compound  method  remark  result
tetragonal Ba<sub>2</sub>Nb<sub>5</sub>O<sub>9</sub>(001) grown on cubic aluminum(110), lattice match 3  r2SCAN+rVV10  -  interfacial work of separation 1.24 J m-2; minimum distance across the interface d<sub>min</sub> 1.90 angstrom; work function difference (film minus the substrate) -1.37 eV
cubic iron(110) grown on cubic V<sub>3</sub>Ge(110)  r2SCAN+rVV10  -  interfacial work of separation 5.23 J m-2; minimum distance across the interface d<sub>min</sub> 2.25 angstrom; work function difference (film minus the substrate) 1.34 eV
hexagonal titanium(10-10) grown on cubic strontium sulfide (100)  r2SCAN+rVV10  this method failed a lab check: work of separation  interfacial work of separation 1.22 J m-2
Fm-3m Al(110) on Fm-3m LaH2(111)  r2SCAN+rVV10  -  interfacial work of separation 1.36 J m-2; minimum distance across the interface d<sub>min</sub> 1.90 angstrom; work function difference (film minus the substrate) 1.59 eV
rhombohedral lanthanum aluminate (10-14) grown on cubic zinc sulfide (110)  r2SCAN+rVV10  -  interfacial work of separation 1.38 J m-2; minimum distance across the interface d<sub>min</sub> 1.99 angstrom; potential step due to the interface dipole -1.45 eV
R-3m RbNdO2(10-14) on I-42d CuGaS2(110)  r2SCAN+rVV10  -  interfacial work of separation 0.818 J m-2; minimum distance across the interface d<sub>min</sub> 1.82 angstrom; potential step due to the interface dipole -2.43 eV
cubic gold(111) grown on orthorhombic dicalcium silicate (010)  r2SCAN+rVV10  this method failed a lab check: work of separation  interfacial work of separation 0.685 J m-2
R-3m Ba3As2O8(01-12) on I-42d CuGaSe2(110)  r2SCAN+rVV10  -  interfacial work of separation 0.728 J m-2; minimum distance across the interface d<sub>min</sub> 1.94 angstrom; potential step due to the interface dipole -2.04 eV